First-principles data

Compound; System; Method; Remark; Formation energy in charge state +1 [eV]
O vacancy occupied by a single H atom in amorphous In-Ga-Zn-O (In:Ga:Zn = 2:3:1); mean across sites, EF at CBM, reservoirs ½O₂ and ½H₂; HISS; "a learned potential made the glass; not checked against measurements"; 3.89